1. non-crystalline InGaZnO4 formed by cooling at 3 kelvin per picosecond, In atom (neighbours O at 2.05, 2.07, 2.13, 2.30, 2.39 and 2.51 Å; nearest metal Zn at 2.94 Å; 2.57 Å from the defect) at an O vacancy (charge +2; the missing O was bonded to 3 In; nearest metals In at 2.3 Å, In at 2.6 Å, In at 2.7 Å, Ga at 2.8 Å and Ga at 3.1 Å): DFT-r2SCAN (remark: not checked against measurements; a learned potential made the glass; without the cell's charged background, about 0.2 eV higher per unit of positive charge; with the core hole its sign may differ) initial-state contribution to the In 1s binding energy shift from the average over In atoms in the defect-free film 0.71 eV, change in the atom's initial-state In 1s binding energy on introducing the defect 0.90 eV
2. amorphous In-Ga-Zn-O (In:Ga:Zn = 10:1:1), In atom (neighbours O at 2.13, 2.19, 2.20, 2.23 and 2.26 Å; H at 1.92 Å; nearest metal In at 3.22 Å; 1.92 Å from the defect) at an O vacancy holding one H (charge +1; as H on metal; the missing O was bonded to 2 In, 1 Ga and 1 Zn; nearest metals In at 2.1 Å, Zn at 2.2 Å, In at 2.2 Å, Ga at 2.4 Å and In at 3.6 Å): DFT-r2SCAN (remark: not checked against measurements; a learned potential made the glass; without the cell's charged background, about 0.2 eV higher per unit of positive charge; with the core hole its sign may differ) initial-state contribution to the In 1s binding energy shift from the average over In atoms in the defect-free film 0.48 eV, change in the atom's initial-state In 1s binding energy on introducing the defect 0.30 eV
3. amorphous indium gallium oxide with an atomic In:Ga ratio of 2:1, In atom (with a share of the trapped electrons; neighbours O at 2.19, 2.25, 2.27, 2.31 and 2.34 Å; nearest metal In at 2.97 Å; 4.12 Å from the defect) at interstitial H (charge -1; as a hydroxyl; nearest metals In at 2.4 Å, In at 2.6 Å, In at 2.7 Å, In at 2.8 Å and Ga at 3.1 Å): DFT-r2SCAN (remark: not checked against measurements; a learned potential made the glass; metals trap two of the electrons, and in HSE06 such forms are almost never as stable as charge +1; without the cell's charged background, about 0.2 eV higher per unit of positive charge; with the core hole its sign may differ) initial-state contribution to the In 1s binding energy shift from the average over In atoms in the defect-free film 0.48 eV, change in the atom's initial-state In 1s binding energy on introducing the defect 0.36 eV
4. amorphous In2O3, In atom (bonded to 5 O; to 6 O without the defect; 3.08 Å from the defect) at an O vacancy holding two H (charge 0; as two H on metals; the missing O was bonded to 4 In; nearest metals In at 2.0 Å, In at 2.1 Å, In at 2.9 Å, In at 3.2 Å and In at 3.6 Å): DFT-r2SCAN (remark: not checked against measurements; a learned potential made the glass; the structure isn't a minimum in HSE06; with the core hole its sign may differ) initial-state contribution to the In 1s binding energy shift from the average over In atoms in the defect-free film -0.08 eV, change in the atom's initial-state In 1s binding energy on introducing the defect -0.02 eV
5. amorphous In-Ga-Zn-O (In:Ga:Zn = 1:1:4), In atom (bonded to 5 O; 3.69 Å from the defect) at interstitial H (charge -1; as H on metal; nearest metals Zn at 1.6 Å, Zn at 2.0 Å, Zn at 2.5 Å, Zn at 2.7 Å and Zn at 3.1 Å): DFT-r2SCAN (remark: not checked against measurements; a learned potential made the glass; usually not the lowest form at this charge; without the cell's charged background, about 0.2 eV higher per unit of positive charge; with the core hole its sign may differ) initial-state contribution to the In 1s binding energy shift from the average over In atoms in the defect-free film -0.23 eV, change in the atom's initial-state In 1s binding energy on introducing the defect -0.28 eV
6. amorphous In-Ga-Zn-O (In:Ga:Zn = 2:1:1), In atom (bonded to 5 O; to 6 O without the defect; 2.55 Å from the defect) at interstitial H (charge -1; as a hydroxyl; nearest metals In at 2.6 Å, In at 2.6 Å, Ga at 2.6 Å, In at 3.0 Å and In at 3.1 Å): DFT-r2SCAN (remark: not checked against measurements; a learned potential made the glass; it may ionize in a larger cell; metals trap two of the electrons, and in HSE06 such forms are almost never as stable as charge +1; includes a lasting rearrangement of the glass; without the cell's charged background, about 0.2 eV higher per unit of positive charge; with the core hole its sign may differ) initial-state contribution to the In 1s binding energy shift from the average over In atoms in the defect-free film 0.35 eV, change in the atom's initial-state In 1s binding energy on introducing the defect 0.08 eV
7. amorphous In-Ga-Zn oxide (In:Ga:Zn = 3:1:2), In atom (bonded to 4 O; 3.01 Å from the defect) at an O vacancy holding one H (charge -1; as H on metal; the missing O was bonded to 3 In; nearest metals In at 1.5 Å, In at 2.2 Å, Ga at 2.5 Å, In at 2.7 Å and In at 3.5 Å): DFT-r2SCAN (remark: not checked against measurements; a learned potential made the glass; it may ionize in a larger cell; metals trap two of the electrons, and in HSE06 such forms are almost never as stable as charge +1; includes a lasting rearrangement of the glass; without the cell's charged background, about 0.2 eV higher per unit of positive charge; with the core hole its sign may differ) initial-state contribution to the In 1s binding energy shift from the average over In atoms in the defect-free film 0.17 eV, change in the atom's initial-state In 1s binding energy on introducing the defect 0.09 eV
8. amorphous In-Ga-Zn-O (In:Ga:Zn = 4:1:1), In atom (bonded to 4 O; 3.51 Å from the defect) at an O vacancy (charge 0; the missing O was bonded to 4 In; nearest metals In at 1.7 Å, In at 1.9 Å, In at 2.4 Å, In at 2.7 Å and In at 3.5 Å): DFT-r2SCAN (remark: not checked against measurements; a learned potential made the glass; with the core hole its sign may differ) initial-state contribution to the In 1s binding energy shift from the average over In atoms in the defect-free film -0.12 eV, change in the atom's initial-state In 1s binding energy on introducing the defect 0.15 eV